First-principles data

orthorhombic tantalum nickel germanide (TaNiGe) in Pnma, (010) facet, 3.7 Å thick film by GGA-PBEsol => WF 4.58 eV
trigonal Pt2Sn2S3Se5 in P3m1, Fe incorporated on the Pt sublattice (FePt) (next to 6 Se), sublattice concentration 1/6 by HSE => electronic density of states near the Fermi level (within about 0.4 eV) 0.114 states/eV per atom, degree of spin polarisation around E_F 3.58 %, net spin magnetisation per cell 0.580 μB, maximum local spin moment 1.478 μB
Si2CGe in Fmm2, (110) surface, 4.9 Å film by HSE => theoretical minimum direct energy gap 0.638 eV
pyrochlore iridate Ir2Y2O7, Sb incorporated on the Ir sublattice (SbIr), sublattice concentration 1/8 by rev-vdW-DF2 (remark: doubtful: it includes the strain energy of another functional's geometry) => ΔE_sub -0.71 eV
monoclinic ScAu5 intermetallic in C2/m, (010) facet, 4.1 Å thick film by r²SCAN (remark: doubtful: it includes the strain energy of another functional's geometry) => γ_surf 1.17 J/m^2
tetragonal vanadium antimonide (V5Sb4) in I4/m, (110) facet, 20.7 Å thick film by LDA => theoretical band-gap energy 0.00 eV
Ba4AgGe in C2/c, (001) surface, 9.2 Å film by HISS (remark: doubtful: it includes the strain energy of another functional's geometry) => γ_surf 0.41 J/m^2
tetragonal PtPd3Au2 intermetallic in P4/mmm by MACE-MPA-0 (machine-learned potential) => bulk elastic modulus 158 GPa
orthorhombic La4GeP2 in Cmcm by r²SCAN => heat of formation -1.34 eV atom⁻¹
monoclinic LaLiC2O6 in C2/c by r²SCAN => cell length a 10.18 Å, cell length b 7.872 Å, lattice constant c 6.885 Å
orthorhombic SrZn3 intermetallic in Pmmn, (100) facet, 10.7 Å thick film by HSE => electronic density of states near the Fermi level (within about 0.2 eV) 0.410 states/eV per atom
InGaAl10N10As2 in P1 by r²SCAN => average distance between In and its 4 nearest neighbours 2.209 Å
Ga2AlAs3 in Cc, Te substituting for As (site 3 of 3), 1 in 24 by WC (remark: doubtful: it includes the strain energy of another functional's geometry) => ΔE_sub 0.86 eV
hexagonal YZr11 intermetallic in P6/mmm, neutral vacant Zr site (VZr) (next to 11 Zr), calculated in a cell of 36 atoms by r²SCAN+SOC => electronic density of states near the Fermi level (within about 0.4 eV) 1.170 states/eV per atom
hexagonal magnesium scandium nitride (MgSc2N) in P63/mmc by r²SCAN => volume 17.8 A^3/atom
Mg7In2Ga2 in C2/m, (100) surface, 3.4 Å film by HSE => theoretical band-gap energy 0.00 eV
tetragonal Nb3Au2 intermetallic in I4/mmm, Ir incorporated on the Au sublattice (IrAu), with 10% iridium by BEEF-vdW => electronic density of states near the Fermi level (within about 0.4 eV) 0.712 states/eV per atom
tetragonal Ti3TaRu2 intermetallic in P4/mmm, (110) facet, 8.6 Å thick film by SOGGA => electronic density of states near the Fermi level (within about 0.2 eV) 0.777 states/eV per atom
MnGaGe in I4/mmm by r²SCAN => volume 15.8 A^3/atom
orthorhombic Ca2GaAl intermetallic in Cmcm, neutral vacant Al site (VAl), calculated in a cell of 32 atoms by AM05 => electronic density of states near the Fermi level (within about 0.4 eV) 0.616 states/eV per atom
tetragonal Hf3CN2 in P4/mmm, neutral vacant N site (VN) (site 2 of 3), calculated in a cell of 48 atoms by SG4 => electronic density of states near the Fermi level (within about 0.4 eV) 0.253 states/eV per atom
NiSi, (001) film, about 11 Å thick, with Hf for the outermost Ni by LDA => electronic density of states near the Fermi level (within about 0.2 eV) 0.389 states/eV per atom
monoclinic rubidium cadmium zinc sulfide (Rb2CdZn2S4) in C2/m by PET-OMat-S+D3(BJ) (machine-learned potential) => heat of formation -1.00 eV atom⁻¹
orthorhombic Sc5Co2In4 intermetallic in Pbam, (100) facet, 11.2 Å thick film by r²SCAN+rVV10 => WF 3.67 eV
tetragonal Sc4PdGa3 intermetallic in P4/mmm, neutral vacant Sc site (VSc) (14-fold site), calculated in a cell of 32 atoms by HSE03 => electronic density of states near the Fermi level (within about 0.4 eV) 0.449 states/eV per atom
PbGe2Br6 in C2/m, sheet, 1 layer by HISS => theoretical minimum direct energy gap 3.860 eV, directionally averaged hole effective mass (harmonic mean) 1.301 m_0
rhombohedral Al7P5As2 in R3m, neutral Al interstitial (Al_i), calculated in a cell of 56 atoms by MS0 (remark: doubtful: the moment doesn't fit the electron count, so bands are partly filled on this k-mesh) => net spin magnetisation per cell 0.814 μB, maximum local spin moment 0.040 μB
monoclinic strontium copper manganese telluride (SrCuMnTe3) in P21/m by r²SCAN+rVV10 => magnetic moment 0.69 μ_B/atom
B4PAsSb2 in Pmm2, Si substituting for As, 1 in 8 by PET-OMAD-S (machine-learned potential) => ΔE_sub 0.19 eV
FePt2 in I4/mmm by HSEsol => magnetic moment 1.36 μ_B/atom
monoclinic Au3Ag8 intermetallic in C2/m, (100) facet, 13.1 Å thick film by AM05 => WF 4.12 eV
SrCoNi2 in R-3m by GGA-PBEsol => electronic density of states near the Fermi level (within about 0.2 eV) 1.014 states/eV per atom, Fermi-surface average of v_F 2.529 10⁵ m/s, degree of spin polarisation around E_F -46.42 %, maximum local spin moment 1.548 μB